crystal	system	theory	remark	result
thermal ALD of Ni2Si on Ni-terminated δ-Ni2Si(100) (axes b < a < c) from Ni(Me-amd)2, then SiCl4, then H2	doses: 10 Pa for 2 s then 100 Pa for 10 s then 100 Pa for 10 s, with 5 s purges, Me-amd: N,N'-dimethylacetamidinate	a mean-field microkinetic model on rev-vdW-DF2 (worse than guessing on published processes)	this model missed its lab check; growth from the precursor alone may be false; the precursor already loosens a ligand as it lands; the model has no sink for the precursor's carbon, so any that stays limits growth; by-products leave only because the model's crowding weakens their binding; unlimited, CVD-like growth from an endless supply of gas, off the film's composition, with solid C favoured	net Ni deposition per ALD cycle at 100 °C 1300 atoms/nm²; net Si deposition per ALD cycle at 100 °C 0.031 atoms/nm²; net Ni deposition per ALD cycle at 200 °C 160000 atoms/nm²; net Si deposition per ALD cycle at 200 °C 0.57 atoms/nm²; net Ni deposition per ALD cycle at 300 °C 140000 atoms/nm²; net Si deposition per ALD cycle at 300 °C 1.5 atoms/nm²
thermal ALD of NiSi2 on Si-terminated NiSi2(111) from NiCp(NO), then SiHCl3, then H2	doses: 10 Pa for 2 s then 100 Pa for 10 s then 100 Pa for 10 s, with 5 s purges	a mean-field microkinetic model on optB88-vdW//rev-vdW-DF2 (worse than guessing on published processes)	this model missed its lab check; growth from the precursor alone may be false; the model has no sink for the precursor's carbon, so any that stays limits growth; some by-products' volatility is assumed; saturation is unsure, as dense layers rebuild the surface; no growth of NiSi2, with solid SiO2 favoured; that may be false, as this functional puts deposition too far uphill; not yet steady	net Ni deposition per ALD cycle at 300 °C 0.00 atoms/nm²; net Si deposition per ALD cycle at 300 °C 0.066 atoms/nm²